Computed values

gas-phase protolysis Ru(Me-amd)2(CO)2 + CH3OH → Ru(Me-amd)(CH3O)(CO)2 + HMe-amd, HMe-amd: N,N'-dimethylacetamidine, Me-amd: N,N'-dimethylacetamidinate by PW6B95-D3(BJ)//ωB97X-D3(BJ) (ωB97X-V for some structures) (remark: the same calculation in ωB97M-V missed its lab check on transition metals' reaction enthalpies) -> reaction enthalpy at 298 K 109.3 kJ/mol
C2H4 on the unpassivated, Ti-terminated (111) surface of TiN, non-dissociative adsorption, θ = 1.08 nm⁻² by r2SCAN+rVV10 (remark: the slab's magnetism is unchecked; the slab's magnetism is probably much exaggerated; at best metastable, as a reacted form is lower in r2SCAN+rVV10) -> shortest bond from adsorbate C to surface Ti 2.17 Å, shortest bond from adsorbate H to surface Ti 1.98 Å, largest change in C-C bond length on adsorption 0.210 Å, largest change in C-H bond length on adsorption 0.066 Å
beta-Si3N4 (P6_3/m, No. 176), complex of Al incorporated on the Si sublattice and a N vacancy defect, at the N site with 3 Si neighbors (average distance 1.73 Å), spin moment 0 μB in the +2 charge state and 1 μB in the +1 charge state by DD-r2SCAN (remark: one charge is never the lowest (negative U); such values missed their lab check) -> vertical emission energy if radiative (electron capture at charge +2) 2.82 eV, vertical photoionization energy (electron release from charge +1) 6.90 eV, vertical photoionization energy (hole release from charge +2) 4.13 eV
2×1-reconstructed clean Ge(001), reaction SbH3(g) → SbH2* + H* (dissociative adsorption; SbH2 goes to the Ge atom and H to the Sn atom) at the two atoms of one dimer (bare Ge and bare Sn), 2.56 nm² slab cell by transition-state theory on RPBE//r2SCAN+rVV10 (remark: r2SCAN+rVV10 missed its lab check on barriers; a barrierless path may exist; a lower path may exist) -> log10 of the rate of crossing the barrier in s⁻¹ (from the gas at 1 Torr, per free site, 300 °C) -3.0, log10 of the rate of crossing the barrier in s⁻¹ (from the gas at 1 Torr, per free site, 400 °C) -2.3, log10 of the rate of crossing the barrier in s⁻¹ (from the gas at 1 Torr, per free site, 500 °C) -1.7
near-interface C_O in an a-Al2O3/a-InGa3Zn2O8 stack, 1.0 Å deep in a-InGa3Zn2O8, measured from interface 1 by HISS (remark: one site in one model; one charge is only metastable; the glass itself may hold the carrier; a nearby site is lower; a lower state of another sort isn't counted; includes a wider rearrangement of the stack; an unsure charge correction; the same calculation in HSE06 missed its lab check) -> transition level above valence band of amorphous InGa3Zn2O8 (+6/+4) 4.06 eV
wurtzite GaN (P63mc), Ca on Ga's site next to P on N's site, net spin 1 μB at charge +2 and 0 μB at charge +1, in a metastable form at charge +2 by r²SCAN (remark: it has rearranged away from the named sites; one charge is never the lowest (negative U); one charge would lose its carrier to a band; such energies were too low in their lab check) -> vertical emission energy if radiative (electron capture at charge +2) 2.13 eV, vertical photoionization energy (hole release from charge +2) 0.24 eV
a shorted capacitor of polar (Pca21) ZrO2 (001) between Ti-ended TiN(111) electrodes, 8 cation planes thick, rock-salt TiN strained to fit the film, abrupt single-domain model, polarization counted from cubic fluorite, with 1/2 N added for each outermost cation at its top interface, polarized away from the top interface, at the interface that the polarization points toward by r2SCAN+rVV10 (remark: not checked against measurements; the film reconstructed here) -> areal density of contacts from the film's O to the electrode's Ti 22.5 per nm², shortest length of contacts from the film's O to the electrode's Ti 2.01 Å, mean length of contacts from the film's O to the electrode's Ti 2.15 Å, areal density of contacts from the film's Zr to the electrode's Ti 22.5 per nm², shortest length of contacts from the film's Zr to the electrode's Ti 2.74 Å, mean length of contacts from the film's Zr to the electrode's Ti 3.20 Å
Re adatom on Rh(110) by RPBE (remark: the same calculation in r2SCAN+rVV10 missed its lab check on metal adatoms; the adatom is metastable, as it's lower once it enters or rearranges the surface) -> adsorption energy from the free atom (negative if bound) -5.617 eV
amorphous Ga-Zn-O with Ga:Zn = 1:2, O atom (bonded to 1 Ga and 2 Zn; 3.44 Å from the defect) at an O vacancy holding one H (charge -1; as H on metal; the missing O was bonded to 1 Ga and 3 Zn; nearest metals Zn at 1.3 Å, Ga at 1.7 Å, Zn at 2.0 Å, Zn at 2.1 Å and Zn at 3.2 Å) by LAK on r2SCAN geometries (remark: such values missed their lab check; a learned potential made the glass; it may ionize in a larger cell; metals trap two of the electrons, and in HSE06 such forms are almost never as stable as charge +1) -> quadrupole coupling C_Q of ¹⁷O 3.97 MHz
wurtzite AlN (P6_3mc, No. 186), complex of Zn incorporated on the Al sublattice and an Al vacancy defect, spin magnetic moments of 3 and 2 μB in charge states -1 and -2, respectively by r²SCAN (remark: the spin is unsure; the pair isn't bound at some charges; from an extrapolated curve; such barriers missed their lab check, and real ones can be far lower) -> classical capture barrier from the configuration-coordinate curves (hole capture at charge -2) 0.98 eV
aqueous scission of the silicon–oxygen bond in Si(OSiH3)(OH)2-OH (a molecular model for SiO2) by H3PO4 in the presence of H3O⁺, 3 extra explicit H2O, [preassociated etchant] = 1 M, associative alternative to the lowest-energy path found by ωB97M-V/SMD//B3LYP-D4 (remark: this method missed its lab check) -> Gibbs energy barrier at 25 °C (largest rise from the reactants or any minimum reached first) 68.7 kJ/mol
gaseous As(NH2)(NHtBu)2, name: aminobis(tert-butylamino)arsine by ωB97X-D3(BJ) -> Hirshfeld charge on the As atom 0.31 e, Hirshfeld charge on the amido ligand -0.11 e, Hirshfeld charge on each tert-butylamido ligand -0.11 e
2H-MoS2 (space group P63/mmc) with F replacing 2.08% of the S atoms (7.7×10²⁰ cm⁻³), bulk van der Waals crystal, ordered neutral dopants, lattice fixed at undoped-host r2SCAN+rVV10 values, m (Cs) site, without spin-orbit coupling by r2SCAN on r2SCAN+rVV10 geometries (remark: not checked against measurements; another form is close in energy, and other methods may prefer it) -> energy of the conduction valley at K relative to the band edge (undoped host) 0.065 eV, change on doping in the energy of the conduction valley at K relative to the band edge -0.002 eV
bixbyite In2O3 (Ia-3), Be on In's site, charge 0, spin 1/2, on the In site with 6 O at a mean 2.19 Å, about C1 symmetry, nucleus: In with 6 O at 2.13 to 2.28 Å, 4.75 Å from the atom with the most spin by PBEsol on HSE06 geometries (remark: a lower, rearranged state exists; the isotropic part lacks core polarization) -> isotropic ¹¹⁵In hyperfine coupling a -62.4 MHz, axial ¹¹⁵In hyperfine coupling b (A∥ = a + 2b) 3.16 MHz
the reaction CH3C(CH2)OH* → CH3C(CH)OH* + H* on Ir(100) by harmonic transition-state theory on RPBE//rev-vdW-DF2 -> log10 of the forward rate constant in s⁻¹ (200 °C) 9.6, log10 of the forward rate constant in s⁻¹ (300 °C) 10.2, log10 of the forward rate constant in s⁻¹ (400 °C) 10.6, log10 of the backward rate constant in s⁻¹ (300 °C, per site at unit coverages) 7.3, log10 of the reaction probability per collision from the gas (300 °C) -3.1
the transition state of the gas-phase ligand exchange Ru(CH3)Cp(CO)2 + SiH3N(CH3)2 → Ru(N(CH3)2)Cp(CO)2 + SiH3CH3, singlet path by ωB97X-D3(BJ) -> Si-C distance (forming bond) 2.16 Å, Si-C Mayer bond order (forming bond) 0.65